Simulation summary

Q: What does r2SCAN meta-GGA give for rhombohedral Ba₃PtAu₂P₃ [R32]?
A: The minimum optical phonon frequency ω_min at the Γ point (imaginary modes negative) is 63.74 cm^-1.

Q: What does PET-OMAD-S (machine-learned potential) give for hexagonal SiSn [P6̄m2] (under 1 GPa)?
A: The minimum optical phonon frequency ω_min at the Γ point (imaginary modes negative) is 44.61 cm^-1, the average lattice thermal conductivity at 300 K is 32.34 W m-1 K-1, the lattice thermal conductivity κ⊥ (normal to c) at 300 K is 34.29 W m-1 K-1, the c-axis κ_lat at 300 K is 28.45 W m-1 K-1 and the orientation-averaged phonon thermal conductivity at 300 K for isotopically pure material is 36.44 W m-1 K-1.

Task: estimate the GGA-PBEsol result for monoclinic Ca₂ZnC₃N₆ [C2/m] (under 16 GPa).
Answer: minimum optical phonon frequency ω_min at the Γ point (imaginary modes negative) 10.74 cm^-1

Task: estimate the GGA-PBEsol result for rhombohedral MnZnSe₂ [R3̄m] (remark: not the ground state).
Answer: minimum optical phonon frequency ω_min at the Γ point (imaginary modes negative) 56.41 cm^-1

Q: What does GGA-PBEsol give for tetragonal Cs₂SeCl₄Br₂ [I4/mmm] (biaxially strained by +3% in the (001) plane, cell otherwise fixed)?
A: The minimum optical phonon frequency ω_min at the Γ point (imaginary modes negative) is 32.59 cm^-1, the orientationally averaged electronic relative permittivity εr,∞ is 3.569, the long-wavelength index of refraction (isotropic average) is 1.889 and the birefringence n∥ − n⊥ relative to the optic axis is 0.099.

Q: What does PET-MAD-S 1.6 (machine-learned potential) give for BaZnGe [P63/mmc]?
A: The minimum optical phonon frequency ω_min at the Γ point (imaginary modes negative) is 68.63 cm^-1.

Q: What does GGA-PBEsol give for Al2B4N3P3 [C222]?
A: The minimum optical phonon frequency ω_min at the Γ point (imaginary modes negative) is 174.8 cm^-1, the average lattice thermal conductivity at 300 K is 27.35 W m-1 K-1 and the orientation-averaged phonon thermal conductivity at 300 K for isotopically pure material is 27.58 W m-1 K-1.

Task: estimate the HSE06 hybrid DFT result for CuInAl3GaO8 [R3m].
Answer: minimum optical phonon frequency ω_min at the Γ point (imaginary modes negative) 109.4 cm^-1

Task: estimate the GGA-PBEsol result for CsLiCd3O4 [Cm].
Answer: minimum optical phonon frequency ω_min at the Γ point (imaginary modes negative) 55.21 cm^-1

Task: estimate the GGA-PBEsol result for monoclinic BaCoS₂O₈ [C2/m] (remark: doubtful: the cells may differ in a second way, such as a distortion that only some of them made, so their differences needn't come from the stated change).
Answer: minimum optical phonon frequency ω_min at the Γ point (imaginary modes negative) 40.86 cm^-1

Q: What does r2SCAN meta-GGA give for cubic NaRa₂O₆Br [Fm3̄m]?
A: The minimum optical phonon frequency ω_min at the Γ point (imaginary modes negative) is 93.93 cm^-1.

Q: What does vdW-DF-C09 give for NaYSeTe [R3m]?
A: The minimum optical phonon frequency ω_min at the Γ point (imaginary modes negative) is 109.1 cm^-1.

Q: What does WC give for AlB2-type MgB2 [P6/mmm] (+1.5% shear strain between [1-100] and [11-20])?
A: The minimum optical phonon frequency ω_min at the Γ point (imaginary modes negative) is 349.9 cm^-1.

Task: estimate the GGA-PBEsol result for tetragonal YSc₂InN [P4/mmm] (ε_[110] = +1.5%, uniaxial).
Answer: minimum optical phonon frequency ω_min at the Γ point (imaginary modes negative) 112.4 cm^-1

Task: estimate the HSE06 hybrid DFT result for tetragonal TaCuZn₂ [P4mm].
Answer: minimum optical phonon frequency ω_min at the Γ point (imaginary modes negative) 109.1 cm^-1

Q: What does HSE06 hybrid DFT give for rhombohedral Zn₄S₃Te [R3m] (ε_[0001] = -3%, uniaxial)?
A: The minimum optical phonon frequency ω_min at the Γ point (imaginary modes negative) is 41.40 cm^-1.

Q: What does GGA-PBEsol give for cubic perovskite KTO?
A: The minimum optical phonon frequency ω_min at the Γ point (imaginary modes negative) is 49.66 cm^-1.

Task: estimate the PET-MAD-S 1.6 (machine-learned potential) result for orthorhombic Pd₂Al [Cmc2₁].
Answer: minimum optical phonon frequency ω_min at the Γ point (imaginary modes negative) 60.44 cm^-1

Q: What does GGA-PBEsol give for cubic MgZnIn₂F₆ [Fm3̄m]?
A: The minimum optical phonon frequency ω_min at the Γ point (imaginary modes negative) is 46.27 cm^-1, the orientationally averaged electronic relative permittivity εr,∞ is 3.896, the long-wavelength index of refraction (isotropic average) is 1.974 and the birefringence n∥ − n⊥ relative to the optic axis is 0.000.

Q: What does HSE06 hybrid DFT give for cubic MgHfIrGa [F4̄3m]?
A: The minimum optical phonon frequency ω_min at the Γ point (imaginary modes negative) is 93.43 cm^-1.

Task: estimate the r2SCAN meta-GGA result for orthorhombic W₂Co₃Al [Cmmm] ((001) biaxial strain, ε = -3.6%).
Answer: minimum optical phonon frequency ω_min at the Γ point (imaginary modes negative) 47.22 cm^-1

Q: What does GGA-PBEsol give for LiAs3O8 [C2/m]?
A: The minimum optical phonon frequency ω_min at the Γ point (imaginary modes negative) is -96.28 cm^-1, the orientationally averaged electronic relative permittivity εr,∞ is 3.523 and the long-wavelength index of refraction (isotropic average) is 1.877.

Q: What does HSE06 hybrid DFT give for Mg2AgInSe4 [I-42m] (-1.5% biaxial strain in the (100) plane)?
A: The minimum optical phonon frequency ω_min at the Γ point (imaginary modes negative) is 47.87 cm^-1.

Q: What does PET-OMAD-S (machine-learned potential) give for InAlBAs3 [Pmn21]?
A: The minimum optical phonon frequency ω_min at the Γ point (imaginary modes negative) is 47.08 cm^-1, the average lattice thermal conductivity at 300 K is 14.26 W m-1 K-1 and the orientation-averaged phonon thermal conductivity at 300 K for isotopically pure material is 14.34 W m-1 K-1.